the gas-phase ligand exchange HfHCl3 + AlH3 → HfH2Cl2 + AlH2Cl by PW6B95-D3(BJ)//ωB97X-D3(BJ) (remark: not checked against measurements) => H(products) − H(reactants) at 298 K 48.9 kJ/mol
reaction of MoO$_{2}$Cl$_{2}$ with PH$_{3}$ to form MoO$_{2}$(PH$_{2}$)Cl and HCl in the gas phase by CCSD(T)//ωB97X-D3(BJ) (remark: the same calculation in ωB97M-V missed its lab check on transition metals' reaction enthalpies) => H(products) − H(reactants) at 298 K 77.1 kJ/mol